DFT results

According to DFT-PBEsol, hexagonal PdB3 [P-6m2, #187] has a ρ(300 K) of 17.1 μΩ·cm.
According to PET-OMat-S (machine-learned potential), ScTiNbAu [P4mm] has a Voigt–Reuss–Hill shear modulus of 28.54 GPa, a modulus of elasticity (Hill average) of 78.70 GPa, an elastic stiffness c11 of 122.8 GPa, an elastic stiffness c12 of 102.8 GPa, an elastic stiffness c13 of 95.96 GPa and an elastic stiffness c33 of 140.3 GPa.
According to DFT (LDA), tetragonal BeHgS2 [P-4m2, #115] ([001] axis strained uniaxially by -2.25%) has a strain energy of 1.980 meV per atom and a uniaxial stress (+ tensile, − compressive) of -1.436 GPa.
According to DFT-r2SCAN, orthorhombic InAl3Sb4 [Pmm2, #25] has a lattice parameter a of 4.432 angstrom, a b lattice parameter of 8.870 angstrom, a c of 6.261 angstrom, a crystal density of 4.607 g/cm3, an average nearest-neighbor distance ⟨dNN⟩ of 2.691 angstrom and a shortest Al–X distance (X in the first shell) of 2.667 angstrom.
At the DFT-HSE06 level, tetragonal Ti2Nb2Ru [I4/mmm, #139] (remark: without LO-TO splitting) shows a maximum zone-center phonon frequency (no LO-TO splitting) of 336 cm^-1.
According to HSE12s, tetragonal Y4Au3Li [P4/mmm, #123] (remark: without LO-TO splitting) has a maximum zone-center phonon frequency (no LO-TO splitting) of 333 cm^-1.
According to DFT-PBEsol, rhombohedral CdTlP3O6 [R3, #146] has a static dielectric constant of 8.9.
At the MACE-MPA-0 (machine-learned potential) level, tetragonal NbAu3 [P4/nmm, #129] (lattice fixed to that of VAu3) (remark: doubtful: it relaxed to a cell whose proportions differ from the given one's by over 8%; without LO-TO splitting) shows a maximum zone-center phonon frequency (no LO-TO splitting) of 189 cm^-1.
At the DFT (LDA) level, monoclinic As2Se2IBr [Pm, #6] shows a volume of 26.9 Å³/atom.
At the r²SCANh+SOC level, MgHg3Se2Te2 [P3m1] (at 8 GPa) (remark: doubtful: the gap is so narrow that the bands may be crossed or inverted) shows a calculated minimum direct energy gap of 0.167 eV.
According to MACE-MPA-0 (machine-learned potential), tetragonal Rb2K2OBr2 [I4/mmm, #139] has a formation energy of -1.57 eV per atom.
According to DFT-r2SCAN, trigonal LaHfSbO6 [P312, #149] has a min. optical phonon freq. at Γ (imag. as negative) of 98.35 cm^-1, a mean clamped-ion dielectric constant of 3.814, a direction-averaged n(0) of 1.953 and a birefringence n∥ − n⊥ relative to the optic axis of -0.122.